- Sn₂CuNi [P3̄m1, trigonal], Pb_Sn, on 1 of 18 sublattice sites: DFT-LDA (remark: doubtful: it includes the strain energy of another functional's geometry) ΔE_sub 0.5 eV
- CrVB₂ [Amm2, orthorhombic], W_V, on 1 of 7 sublattice sites: GGA-PBEsol ΔE_sub 1.1 eV
- ZnCu₃ [I4/mmm, tetragonal], Au_Cu (site 2 of 2), on 1 of 24 sublattice sites: r2SCAN meta-GGA ΔE_sub -0.1 eV
- ZnSn₇O₈ [Amm2, orthorhombic], Pb_Sn (site 2 of 5), on 1 of 14 sublattice sites: MACE-MPA-0+D3(BJ) (machine-learned potential) ΔE_sub 0.3 eV
- AuCaP [P6₃/mmc, hexagonal], As_P, on 1 of 8 sublattice sites: MS2 ΔE_sub -0.1 eV
- Sn₃GaLa₄ [Pmm2, orthorhombic], Zn_Ga, on 1 of 4 sublattice sites: DFT-LDA (remark: doubtful: it includes the strain energy of another functional's geometry) ΔE_sub 0.8 eV
- Ni₅Nb₃Sb₅ [C2, monoclinic], Mo_Nb (site 1 of 2), on 1 of 6 sublattice sites: GGA-PBEsol (remark: doubtful: it relaxed to a cell whose proportions differ from the given one's by over 8%) ΔE_sub 1.5 eV
- Ga₆ZrHf [P4/mmm, tetragonal], Al_Ga (next to 8 Ga and 4 Hf), on 1 of 24 sublattice sites: GGA-PBEsol ΔE_sub 0.0 eV
- SnIr₂LaGe [Cmme, orthorhombic], Pt_Ir (5-fold site), on 1 of 12 sublattice sites: vdW-DF-cx (remark: doubtful: it includes the strain energy of another functional's geometry) ΔE_sub -0.8 eV
- CuMn2S4 [I41/amd], Ge substituting for Mn, 1 in 8: GGA-PBEsol ΔE_sub 0.7 eV
- infinite-layer CuSrO₂, Sn_Cu, on 1 of 8 sublattice sites: HSE06 hybrid DFT (remark: doubtful) ΔE_sub -1.4 eV
- IrNb [Pmma, orthorhombic], Mg_Nb (site 2 of 2), on 1 of 12 sublattice sites: HSE06 hybrid DFT (remark: doubtful: this method may have relaxed the cell to another structure than the given one) ΔE_sub 0.2 eV